Calculated properties

Crystal  Symmetry  System  Theory  Remark  Change in defect formation energy at -1.5% volumetric strain under hydrostatic deformation [meV]  Change in defect formation energy at +1.5% volumetric strain under hydrostatic deformation [meV]  Change in defect formation energy at -2% biaxial strain in the (110) plane [meV]  Change in defect formation energy at +2% biaxial strain in the (110) plane [meV]  Formation energy change ΔE<sub>form</sub> (uniaxial stress ∥ [100], -1% strain) [meV]  Formation energy change ΔE<sub>form</sub> (uniaxial stress ∥ [100], +1% strain) [meV]
W (wolfram)  Im-3m, No. 229  point defect Si<sub>W</sub>  PBEsol  this method missed its lab check  -100  90  -203  97  -39  18